* SrAlSi [No. 187], neutral Sr monovacancy (VSr), 24-atom simulation cell, with respect to the elemental phases: r2SCAN defect formation energy 2.75 eV
* CdHg3Zn2Te6 [P1], neutral Hg interstitial, 24-atom cell, from the pure elements: PBEsol defect formation energy 0.92 eV
* GeSi5N8 [I-4], neutral Si vacancy (site 1 of 2), 28-atom cell, from the pure elements: RPBE (remark: doubtful: it includes the strain energy of another functional's geometry) defect formation energy 9.47 eV
* InGa3As2Sb2 [No. 6], neutral Ga interstitial (Ga_i), 32-atom simulation cell, with respect to the elemental phases: PBE defect formation energy 1.18 eV
* CdZn5O6 [No. 156], neutral O monovacancy (VO) (site 6 of 6), 36-atom simulation cell, with respect to the elemental phases: PBE defect formation energy 3.79 eV
* AlIn3P4 [No. 215], neutral Al-on-P antisite (AlP), 32-atom simulation cell, with respect to the elemental phases: SevenNet-l3i5+D3(BJ) (machine-learned potential) defect formation energy 2.24 eV
* HfZr3O8 [P1], neutral Zr vacancy (site 3 of 3), 36-atom cell, from the pure elements: vdW-DF-C09 (remark: doubtful: it includes the strain energy of another functional's geometry) defect formation energy 16.80 eV
* Pb6SSe3Te2 [P3m1], neutral Cu interstitial, 48-atom cell, from the pure elements: LDA (remark: doubtful) defect formation energy 0.91 eV
* SnGe3 [No. 160], neutral Ge monovacancy (VGe) (next to 3 Ge and 1 Sn), in the tin-rich limit, using a cell of 28 atoms: PBE+D3(BJ) (remark: doubtful: it includes the strain energy of another functional's geometry) defect formation energy 1.16 eV
* ZnSiN2 [R-3m], neutral Si-on-Zn antisite, 28-atom cell, from the pure elements: AM05 (remark: doubtful: it includes the strain energy of another functional's geometry) defect formation energy 2.58 eV
* 2H-MoTe2, neutral Te monovacancy (VTe), in the tellurium-rich limit, using a cell of 24 atoms: MS2 (remark: doubtful: it includes the strain energy of another functional's geometry) defect formation energy 3.05 eV
* HfTa2C3 [P-3m1], neutral Ta-on-Hf antisite, 24-atom cell, from the pure elements: TPSS (remark: doubtful: it includes the strain energy of another functional's geometry) defect formation energy 1.01 eV
* GaAlO3 [R32], neutral Ga vacancy, 40-atom cell, from the pure elements: PBEsol (remark: doubtful: it includes the strain energy of another functional's geometry) defect formation energy 9.17 eV
* LaIrSi3 [No. 107], neutral La interstitial (La_i), 25-atom simulation cell, with respect to the elemental phases: PET-MAD-S 1.6 (machine-learned potential) defect formation energy 5.54 eV
* Ge7S2SeTe4 [No. 8], neutral Ge monovacancy (VGe) (site 6 of 7), 42-atom simulation cell, with respect to the elemental phases: PBE defect formation energy 0.52 eV
* Cs2NaBiF6 [No. 123], neutral Cs monovacancy (VCs), 30-atom simulation cell, with respect to the elemental phases: PBEsol defect formation energy 5.49 eV
* InAl2P3 [P3m1], neutral Al-on-P antisite (next to 1 Al and 3 In), 24-atom cell, from the pure elements: PBEsol+D3(BJ) (remark: doubtful: it includes the strain energy of another functional's geometry) defect formation energy 2.71 eV
* Ta2Nb2C3 [No. 160], neutral Ta monovacancy (VTa) (3-fold site), 28-atom simulation cell, with respect to the elemental phases: PBE defect formation energy 4.35 eV
* HfTaNb2N4 [No. 156], neutral Ta-on-Nb antisite (TaNb) (site 1 of 2), 32-atom simulation cell, with respect to the elemental phases: r2SCAN+rVV10 (remark: doubtful: it includes the strain energy of another functional's geometry) defect formation energy 0.20 eV
* KAgTe [No. 129], neutral Ag monovacancy (VAg), 24-atom simulation cell, with respect to the elemental phases: PBEsol defect formation energy 0.44 eV
* perovskite KMgF3, neutral F monovacancy (VF), 40-atom simulation cell, with respect to the elemental phases: PBE+D3 (remark: doubtful: it includes the strain energy of another functional's geometry) defect formation energy 7.45 eV
* InAlN2 [No. 31], neutral Al-on-In antisite (AlIn), 32-atom simulation cell, with respect to the elemental phases: LDA defect formation energy -3.10 eV
* Ir3SnO8 [No. 10], neutral N in an interstitial position (N_i), 24-atom simulation cell, with respect to the elemental phases: PBEsol defect formation energy 3.84 eV
* SnReS4 [P-6m2], neutral Sn vacancy, 24-atom cell, from the pure elements: PBE+D3(BJ) defect formation energy 3.13 eV